the chlorine–iron neutral-atom pair in isolation (unrestricted formalism, lowest electronic state obtained) was studied in scalar-relativistic r²SCAN, where its N↑ − N↓ at 0.5 Å separation equals 1, its N↑ − N↓ at 0.6 Å separation equals 1, its N↑ − N↓ at 0.7 Å separation equals 1, its N↑ − N↓ at 0.8 Å separation equals 1, its N↑ − N↓ at 0.9 Å separation equals 1 and its N↑ − N↓ at 1 Å separation equals 3.
the boron–iodine neutral-atom pair in isolation (unrestricted formalism, lowest electronic state obtained) was studied in scalar-relativistic LDA (remark: unlike r2SCAN's), where its N↑ − N↓ at 1 Å separation equals 0.00.
the fluorine–potassium neutral-atom pair in isolation (unrestricted formalism, lowest electronic state obtained) was studied in scalar-relativistic LDA (remark: unlike r2SCAN's), where its N↑ − N↓ at 0.125 Å separation equals 2, its N↑ − N↓ at 0.15 Å separation equals 2, its N↑ − N↓ at 0.2 Å separation equals 2, its N↑ − N↓ at 0.25 Å separation equals 2, its N↑ − N↓ at 0.3 Å separation equals 2 and its N↑ − N↓ at 0.35 Å separation equals 2.
the gallium–ruthenium neutral-atom pair in isolation (unrestricted formalism, lowest electronic state obtained) was studied in scalar-relativistic PBE0 (remark: unlike r2SCAN's), where its N↑ − N↓ at 2 Å separation equals 3.
Within scalar-relativistic CCSD(T), the lanthanum–tantalum neutral-atom pair in isolation (unrestricted formalism, lowest electronic state obtained) (remark: unlike r2SCAN's) is found to have a N↑ − N↓ at 1.5 Å separation of 2, a N↑ − N↓ at 1.6 Å separation of 2 and a N↑ − N↓ at 1.8 Å separation of 2.
the chlorine–scandium neutral-atom pair in isolation (unrestricted formalism, lowest electronic state obtained) was studied in scalar-relativistic Hartree-Fock (remark: unlike r2SCAN's), where its N↑ − N↓ at 0.2 Å separation equals 4, its N↑ − N↓ at 0.25 Å separation equals 2, its N↑ − N↓ at 0.35 Å separation equals 2, its N↑ − N↓ at 0.4 Å separation equals 2, its N↑ − N↓ at 1.1 Å separation equals 4 and its N↑ − N↓ at 1.2 Å separation equals 0.00.
the lutetium–hafnium neutral-atom pair in isolation (unrestricted formalism, lowest electronic state obtained) was studied in scalar-relativistic r²SCAN, where its N↑ − N↓ at 0.5 Å separation equals 1, its N↑ − N↓ at 0.6 Å separation equals 1, its N↑ − N↓ at 0.7 Å separation equals 1, its N↑ − N↓ at 0.8 Å separation equals 3, its N↑ − N↓ at 0.9 Å separation equals 1 and its N↑ − N↓ at 1 Å separation equals 1.
Within scalar-relativistic LDA, a system of two uncharged Zr atoms in free space (unrestricted formalism, lowest electronic state obtained) (remark: unlike r2SCAN's) is found to have a N↑ − N↓ at 1.8 Å separation of 2.
Within scalar-relativistic r²SCAN, the carbon–antimony neutral-atom pair in isolation (unrestricted formalism, lowest electronic state obtained) is found to have a N↑ − N↓ at 0.2 Å separation of 1, a N↑ − N↓ at 0.25 Å separation of 1, a N↑ − N↓ at 0.3 Å separation of 1, a N↑ − N↓ at 0.35 Å separation of 1, a N↑ − N↓ at 0.4 Å separation of 1 and a N↑ − N↓ at 0.45 Å separation of 1.
the zirconium–xenon neutral-atom pair in isolation (unrestricted formalism, lowest electronic state obtained) was studied in scalar-relativistic CCSD(T) (remark: unlike r2SCAN's), where its N↑ − N↓ at 0.6 Å separation equals 2, its N↑ − N↓ at 1 Å separation equals 0.00, its N↑ − N↓ at 1.1 Å separation equals 0.00, its N↑ − N↓ at 1.3 Å separation equals 0.00, its N↑ − N↓ at 1.4 Å separation equals 2 and its N↑ − N↓ at 1.5 Å separation equals 2.
the rhodium–lead neutral-atom pair in isolation (unrestricted formalism, lowest electronic state obtained) was studied in scalar-relativistic Hartree-Fock (remark: unlike r2SCAN's), where its N↑ − N↓ at 0.5 Å separation equals 3 and its N↑ − N↓ at 1.4 Å separation equals 3.
the magnesium–gold neutral-atom pair in isolation (unrestricted formalism, lowest electronic state obtained) was studied in scalar-relativistic r²SCAN, where its N↑ − N↓ at 0.6 Å separation equals 3, its N↑ − N↓ at 0.7 Å separation equals 3, its N↑ − N↓ at 0.8 Å separation equals 3, its N↑ − N↓ at 0.9 Å separation equals 3, its N↑ − N↓ at 1 Å separation equals 3 and its N↑ − N↓ at 1.1 Å separation equals 3.
Within scalar-relativistic PBE0, the arsenic–tantalum neutral-atom pair in isolation (unrestricted formalism, lowest electronic state obtained) (remark: unlike r2SCAN's) is found to have a N↑ − N↓ at 2.2 Å separation of 0.00.
Within scalar-relativistic r²SCAN, an isolated pair of neutral La and Hf atoms (lowest electronic state found, spin-unrestricted) (remark: spin-contaminated, so the true ground state's may differ) is found to have a N↑ − N↓ at 0.7 Å separation of 1 and a N↑ − N↓ at 0.8 Å separation of 1.
Within scalar-relativistic MP2, the beryllium–yttrium neutral-atom pair in isolation (unrestricted formalism, lowest electronic state obtained) (remark: unlike r2SCAN's) is found to have a N↑ − N↓ at 0.25 Å separation of 1.
Within scalar-relativistic Hartree-Fock, an isolated pair of neutral Ti and Ga atoms (lowest electronic state found, spin-unrestricted) (remark: unlike r2SCAN's) is found to have a N↑ − N↓ at 0.4 Å separation of 3, a N↑ − N↓ at 0.45 Å separation of 1, a N↑ − N↓ at 0.6 Å separation of 5, a N↑ − N↓ at 0.9 Å separation of 5, a N↑ − N↓ at 1 Å separation of 5 and a N↑ − N↓ at 1.1 Å separation of 5.
Within scalar-relativistic CCSD(T), the nitrogen–sodium neutral-atom pair in isolation (unrestricted formalism, lowest electronic state obtained) (remark: unlike r2SCAN's) is found to have a N↑ − N↓ at 1.4 Å separation of 0.00.
Within scalar-relativistic CCSD(T), an isolated pair of neutral Co and Cs atoms (lowest electronic state found, spin-unrestricted) (remark: unlike r2SCAN's) is found to have a N↑ − N↓ at 0.5 Å separation of 2 and a N↑ − N↓ at 0.6 Å separation of 0.00.
the bromine–ruthenium neutral-atom pair in isolation (unrestricted formalism, lowest electronic state obtained) was studied in scalar-relativistic r²SCAN, where its N↑ − N↓ at 0.3 Å separation equals 1, its N↑ − N↓ at 0.35 Å separation equals 1, its N↑ − N↓ at 0.4 Å separation equals 1, its N↑ − N↓ at 0.45 Å separation equals 1, its N↑ − N↓ at 0.5 Å separation equals 1 and its N↑ − N↓ at 0.6 Å separation equals 1.
the bromine–cesium neutral-atom pair in isolation (unrestricted formalism, lowest electronic state obtained) was studied in scalar-relativistic r²SCAN, where its N↑ − N↓ at 0.3 Å separation equals 2, its N↑ − N↓ at 0.35 Å separation equals 2, its N↑ − N↓ at 0.4 Å separation equals 0.00, its N↑ − N↓ at 0.45 Å separation equals 0.00, its N↑ − N↓ at 0.5 Å separation equals 2 and its N↑ − N↓ at 0.7 Å separation equals 2.
Within scalar-relativistic r²SCAN, an isolated pair of neutral O and Sr atoms (lowest electronic state found, spin-unrestricted) is found to have a N↑ − N↓ at 1.6 Å separation of 0.00.
an isolated pair of neutral B and Cl atoms (lowest electronic state found, spin-unrestricted) was studied in scalar-relativistic r²SCAN, where its N↑ − N↓ at 0.07 Å separation equals 4, its N↑ − N↓ at 0.1 Å separation equals 4, its N↑ − N↓ at 0.125 Å separation equals 2, its N↑ − N↓ at 0.15 Å separation equals 2, its N↑ − N↓ at 0.2 Å separation equals 2 and its N↑ − N↓ at 0.25 Å separation equals 2.
the manganese–lanthanum neutral-atom pair in isolation (unrestricted formalism, lowest electronic state obtained) was studied in scalar-relativistic r²SCAN, where its N↑ − N↓ at 0.3 Å separation equals 2, its N↑ − N↓ at 0.35 Å separation equals 2, its N↑ − N↓ at 0.5 Å separation equals 2, its N↑ − N↓ at 0.6 Å separation equals 2, its N↑ − N↓ at 0.7 Å separation equals 0.00 and its N↑ − N↓ at 0.8 Å separation equals 0.00.
the niobium–tantalum neutral-atom pair in isolation (unrestricted formalism, lowest electronic state obtained) was studied in scalar-relativistic r²SCAN, where its N↑ − N↓ at 0.35 Å separation equals 2, its N↑ − N↓ at 0.4 Å separation equals 2, its N↑ − N↓ at 0.45 Å separation equals 0.00, its N↑ − N↓ at 0.5 Å separation equals 0.00, its N↑ − N↓ at 0.6 Å separation equals 0.00 and its N↑ − N↓ at 0.7 Å separation equals 0.00.
Within scalar-relativistic MP2, the sodium–niobium neutral-atom pair in isolation (unrestricted formalism, lowest electronic state obtained) (remark: unlike r2SCAN's) is found to have a N↑ − N↓ at 1.1 Å separation of 0.00.
Within scalar-relativistic r²SCAN, the beryllium–iodine neutral-atom pair in isolation (unrestricted formalism, lowest electronic state obtained) (remark: the basis may hold a barely bound electron too tightly) is found to have a N↑ − N↓ at 0.3 Å separation of 1.
the phosphorus–vanadium neutral-atom pair in isolation (unrestricted formalism, lowest electronic state obtained) was studied in scalar-relativistic r²SCAN (remark: spin-contaminated, so the true ground state's may differ), where its N↑ − N↓ at 0.6 Å separation equals 0.00 and its N↑ − N↓ at 2 Å separation equals 2.
Within scalar-relativistic r²SCAN, the rhodium–tantalum neutral-atom pair in isolation (unrestricted formalism, lowest electronic state obtained) is found to have a N↑ − N↓ at 1.8 Å separation of 2 and a N↑ − N↓ at 2 Å separation of 2.
the phosphorus–zirconium neutral-atom pair in isolation (unrestricted formalism, lowest electronic state obtained) was studied in scalar-relativistic r²SCAN, where its N↑ − N↓ at 1.1 Å separation equals 3, its N↑ − N↓ at 1.2 Å separation equals 3, its N↑ − N↓ at 1.3 Å separation equals 3, its N↑ − N↓ at 1.4 Å separation equals 3, its N↑ − N↓ at 1.5 Å separation equals 3 and its N↑ − N↓ at 1.8 Å separation equals 1.
the rubidium–lutetium neutral-atom pair in isolation (unrestricted formalism, lowest electronic state obtained) was studied in scalar-relativistic r²SCAN, where its N↑ − N↓ at 0.8 Å separation equals 0.00, its N↑ − N↓ at 0.9 Å separation equals 0.00, its N↑ − N↓ at 1 Å separation equals 0.00, its N↑ − N↓ at 1.1 Å separation equals 2, its N↑ − N↓ at 1.6 Å separation equals 2 and its N↑ − N↓ at 1.8 Å separation equals 2.
Within scalar-relativistic r²SCAN, the lithium–vanadium neutral-atom pair in isolation (unrestricted formalism, lowest electronic state obtained) is found to have a N↑ − N↓ at 0.7 Å separation of 0.00, a N↑ − N↓ at 0.8 Å separation of 0.00, a N↑ − N↓ at 0.9 Å separation of 0.00, a N↑ − N↓ at 1 Å separation of 0.00, a N↑ − N↓ at 1.1 Å separation of 2 and a N↑ − N↓ at 1.2 Å separation of 4.
Within scalar-relativistic Hartree-Fock, an isolated pair of neutral He and Tc atoms (lowest electronic state found, spin-unrestricted) (remark: unlike r2SCAN's) is found to have a N↑ − N↓ at 0.07 Å separation of 3, a N↑ − N↓ at 1.4 Å separation of 5 and a N↑ − N↓ at 1.5 Å separation of 5.